Compound, Symmetry, System, Theory, Aluminum-27 nuclear quadrupole coupling eQV_zz/h [MHz], Voronoi spin population of the atom [electrons]
wurtzite AlN, -, "V_{N}–Li_{Al}, charge +2, spin 1/2, about Cs symmetry, nucleus: Al with 4 N at 1.86 to 1.90 Å, 1.9 Å from the atom with the most spin, mean of 2 alike", r2SCAN on HSE06 geometries, 4.87, -0.005
θ-Al2O3, C2/m, "F_{O}–F_{O}, charge -1, spin 1/2, on the O site with 3 Al at a mean 1.83 Å and the O site with 3 Al at a mean 1.79 Å, about C1 symmetry, nucleus: Al with 5 O at 1.88 to 2.04 Å, 2.86 Å from the atom with the most spin", PBEsol on HSE06 geometries, -3.82, 0.216